Simulation summary

When a neutral missing Al atom in Fe2GaAl [No. 123] (32-atom cell, from the pure elements) is calculated with DFT-r2SCAN (remark: doubtful: it includes the strain energy of another functional's geometry), the defect formation enthalpy ΔH_f is 0.65 eV.

When a Cl atom occupying an O lattice site (site 3 of 3) in Ca3SiO5 [No. 186] (1 in 20) is calculated with OFR2, the calculated largest energy gap near the Fermi level is 1.165 eV and the calculated energy separation between the highest filled and lowest empty states is 1.165 eV.

We ran DFT-PBEsol on a Ga atom occupying a Mo lattice site in alpha-MoB2 (1 in 8) and found that its substitution energy is 2.89 eV.

When a Ga atom occupying a Zn lattice site (site 1 of 2) in La4Zn3Si5 [No. 187] (1 in 9) is calculated with DFT-r2SCAN, the density of states within about 0.4 eV of the Fermi energy is 0.410 states/eV per atom.

When Pt substituting for Mg in Mg2Si [Fm-3m] (1 in 16) is calculated with DFT-HSE06, the calculated energy separation between the highest filled and lowest empty states is 0.000 eV.

When a neutral missing O atom (site 3 of 4) in Rb4CuSi2O7 [No. 2] (28-atom cell, from the pure elements) is calculated with DFT-r2SCAN, the defect formation enthalpy ΔH_f is 5.72 eV.

When Fe6Co2Pd3Ni [P4mm] is calculated with DFT-PBEsol, the density of states within about 0.4 eV of the Fermi energy is 0.847 states/eV per atom, the spin polarization near the Fermi level is -56.70 %, the VRH shear modulus G is 87.11 GPa, the Hill Young's modulus E_H is 228.2 GPa, the elastic modulus C11 is 312.8 GPa and the elastic modulus C12 is 99.74 GPa.

When LiInI4O12 [No. 2] is calculated with PET-MAD-S 1.6+D3(BJ) (machine-learned potential), the cell volume per atom is 14.7 Å³/atom.

When a neutral missing Cu atom (site 1 of 6) in Ag2Cu3In [No. 156] (48-atom cell) is calculated with r²SCAN+D3(BJ), the density of states within about 0.4 eV of the Fermi energy is 0.300 states/eV per atom.

We ran DFT-r2SCAN on gamma′-Fe3NiN and found that its bulk modulus B is 204 GPa.

We ran DFT-PBEsol on the (110) surface of Co2Si [Pnma] (4.4 Å film) and found that its surface energy per unit area is 2.83 J/m^2.

We ran WC on Zn substituting for Pt in PtPdAgGa [P4mm] (25% Zn) and found that its density of states within about 0.4 eV of the Fermi energy is 0.328 states/eV per atom.